Simulation summary

Task: estimate the r²SCAN+rVV10 result for cubic ScPd3 (111) on a silica (101) [I-42d] substrate.
Answer: interface dipole -0.92 eV

Task: estimate the DFT (r2SCAN) result for Ba20Ru11IrO48 in Pm, no. 6.
Answer: field gradient Vzz (Ir) 36.5 ×10²¹ V/m², field gradient's asymmetry (Ir) 0.00, quadrupole coupling size (Ir) 719 MHz and highest NQR line (Ir) 360 MHz

Task: estimate the r²SCAN with HSE06 band edges result for a missing Si atom in 27R-silicon carbide (3a position with (x, y, z) = (0, 0, 0.44)).
Answer: transition level below conduction band (+2/+1) 1.59 eV

Q: What does r²SCAN+rVV10 give for HgZnSe2 in P-4m2, no. 115?
A: The rms displacement at 298 K (Hg, c) is 0.164 Å, the rms displacement at 298 K (Hg, perpendicular to c) is 0.184 Å, the rms displacement at 298 K (Zn, c) is 0.131 Å, the rms displacement at 298 K (Zn, perpendicular to c) is 0.134 Å, the rms displacement at 298 K (Se, c) is 0.119 Å and the rms displacement at 298 K (Se, perpendicular to c) is 0.126 Å.

Task: estimate the r²SCAN shifted to the HSE06 gap result for KLuFeS3 in Cm, no. 8.
Answer: calculated onset above band gap 0.01 eV, onset of direct absorption at 10 per μm 1.87 eV, direct absorption at 589 nm 6.4 per μm and efficiency of an ideal solar cell 0.5 μm thick by direct absorption 24.4 %

Q: What does r²SCAN+rVV10 with HSE06 band edges give for ML bismuth oxybromide on a zirconium carbide (100) electrode (remark: this method failed a lab check: a barrier's change between two contacts, against spectra)?
A: The electron barrier is -0.557 eV.

Task: estimate the DFT (r2SCAN) result for Ba2Mg6RhZn in R-3m, no. 166.
Answer: states at the Fermi level 0.56 per eV per atom

Q: What does DFT (r2SCAN) give for 193Ir Mössbauer spectroscopy of BaIr2Al5 in Immm, no. 71?
A: The quadrupole splitting (Ir) is 1.02 mm/s, the field gradient Vzz (Ir) is 6.57 ×10²¹ V/m² and the field gradient's asymmetry (Ir) is 0.21.

Q: What does DFT (r2SCAN) give for SrHfGe2O7 in C2, no. 5?
A: The rms displacement at 298 K (Ge, a) is 0.065 Å, the rms displacement at 298 K (Ge, b) is 0.069 Å, the rms displacement at 298 K (Ge, c) is 0.064 Å, the rms displacement at 298 K (O, a) is 0.093 Å, the rms displacement at 298 K (O, b) is 0.089 Å and the rms displacement at 298 K (O, c) is 0.097 Å.

Q: What does DFT (r2SCAN) give for Mg2CdZn2S5 in I-4m2?
A: The rms displacement along one axis at 298 K (Mg) is 0.113 Å, the rms displacement along one axis at 298 K (Cd) is 0.126 Å, the rms displacement along one axis at 298 K (Zn) is 0.109 Å and the rms displacement along one axis at 298 K (S) is 0.104 Å.

Q: What does r²SCAN + SOC give for SrRh3Cu2 in P6/mmm?
A: The orbital moments (spins along c, Rh) is 0.056 μB and the orbital moments (spins along a, Rh) is 0.071 μB.

Task: estimate the r²SCAN with HSE06 band edges result for a palladium hydride/silicon (110) Schottky contact (remark: this method failed its lab check).
Answer: electron barrier 0.72 eV and hole barrier 0.40 eV

Task: estimate the r²SCAN + SOC result for electrons in WMo2Se4S2 in P3m1 (remark: The undoped crystal's own electrons and holes change the coefficient by 10 μV/K or more up to 10¹⁸ per cm³ at 900 K, and the second set's often at heavier doping and lower temperature too. Those values hang on the gap, and on giving electrons and holes the same relaxation time. r2SCAN usually makes a gap too narrow. HSE06 gives these bands a gap of 1.13 eV).
Answer: highest power factor over relaxation time (with a coefficient of at least 100 microvolt per K, 300 K) 5.5 ×10¹⁰ W/(m K² s) and highest power factor over relaxation time (with a coefficient of at least 100 microvolt per K, 600 K) 11 ×10¹⁰ W/(m K² s)

Task: estimate the DFT (r2SCAN) result for Ba2Pd3PtGa4 in P-4m2, no. 115.
Answer: field gradient Vzz (Pt) 17.5 ×10²¹ V/m² and field gradient's asymmetry (Pt) 0.00

Task: estimate the DFT (r2SCAN) result for Zr2Rh5Ir in Pbam, no. 55.
Answer: field gradient Vzz (Ir) -8.88 ×10²¹ V/m² and field gradient's asymmetry (Ir) 0.03

Q: What does DD-RSH-CAM give for a missing Te atom in Ag2GeTeS2 in Imm2, no. 44?
A: The transition level above valence band (-1/-2) is 1.14 eV and the transition level below conduction band (-1/-2) is 0.13 eV.

Q: What does r²SCAN with hybrid band edges give for amorphous Si1O1.22N0.52 on monolayer WS2 (remark: a learned potential made the glass; this method failed its lab check)?
A: The electron barrier is 2.735 eV and the hole barrier is 1.751 eV.

Task: estimate the r²SCAN with hybrid band edges result for the Nb2Si2O9/4H-SiC heterojunction (remark: a learned potential made the glass; this method failed a lab check: barrier for electrons).
Answer: electron barrier 0.53 eV

Task: estimate the r²SCAN+U result for MgCoP4O12 in C2/c (at 300 K).
Answer: frequency below which heat is carried (90%) 212 cm-1

Task: estimate the HSE06 + SOC result for conduction-band electrons in Cs3BAs2 in C2/c, no. 15.
Answer: Seebeck coefficient at 600 K (doping 1e+21 per cm³) -77 μV/K

Task: estimate the r²SCAN + SOC result for Sr2CrRuO6 in C2/m, no. 12.
Answer: magnetic anisotropy constant 0.094 MJ/m³ and magnetic anisotropy energy 0.035 meV per magnetic atom

Q: What does DFT (r2SCAN) give for LaRh3 on AlGaAs2(001)?
A: The interface energy is -0.51 J/m².

Q: What does r²SCAN + SOC give for TiGeO4 in P2_1/c, no. 14?
A: The undoped Seebeck coefficient (900 K) is -4 μV/K.

Task: estimate the r²SCAN+U result for RbK2CrF8 in P2/m.
Answer: electrons per atom (filled shells, Rb 4p) 6.0, band centre from the valence band top (filled shells, Rb 4p) -8.13 eV, electrons per atom (filled shells, K 3p) 6.0, band centre from the valence band top (filled shells, K 3p) -10.27 eV, electrons per atom (filled shells, Cr 3d) 3.7 and band centre from the valence band top (filled shells, Cr 3d) -3.22 eV

Q: What does DFT (r2SCAN) give for 189Os Mössbauer spectroscopy of SrOs2F11 in I4/mcm, no. 140?
A: The quadrupole coupling (Os) is -12.62 mm/s, the field gradient Vzz (Os) is -17.7 ×10²¹ V/m² and the field gradient's asymmetry (Os) is 0.96.

Task: estimate the DFT (r2SCAN) result for SrPd2SbAs in P4/nmm, no. 129.
Answer: shear modulus 20.5 GPa, Young's modulus 57.2 GPa and universal anisotropy index 0.37

Task: estimate the r²SCAN+rVV10 shifted to the HSE06 gap result for C38H34N6 in P-1.
Answer: direct absorption at 589 nm 14 per μm

Q: What does r²SCAN+rVV10 give for the 197Au Mössbauer spectrum of BaCeAuSe2S in Cmcm?
A: The quadrupole splitting (Au) is -0.80 mm/s, the field gradient Vzz (Au) is -7.27 ×10²¹ V/m² and the field gradient's asymmetry (Au) is 0.48.

Q: What does DD-RSH-CAM give for a vanadium atom occupying a Li lattice site in Li2O (lithium oxide) in Fm-3m, no. 225?
A: The transition level above valence band (+4/+3) is 0.61 eV and the transition level below conduction band (+2/+1) is 4.00 eV.

Q: What does DFT (r2SCAN) give for BaRuV2O8 in C2/m, no. 12?
A: The electrons per atom (filled shells, O 2p) is 4.8 and the band centre from the valence band top (filled shells, O 2p) is -3.98 eV.

Q: What does r²SCAN+rVV10 give for CaLaBi in I4/mmm, no. 139?
A: The field gradient Vzz (Ca) is 0.95 ×10²¹ V/m², the field gradient's asymmetry (Ca) is 0.56, the quadrupole coupling size (Ca) is 0.939 MHz, the highest NQR line (Ca) is 0.195 MHz, the field gradient Vzz (La) is 0.68 ×10²¹ V/m² and the quadrupole coupling size (La) is 3.38 MHz.

Task: estimate the DFT (r2SCAN) result for LiLa(CN2)2 in P2_1/m, no. 11 (T/K = 300).
Answer: frequency below which heat is carried in 100 nm grains (50%) 76 cm-1 and frequency below which heat is carried in 100 nm grains (90%) 222 cm-1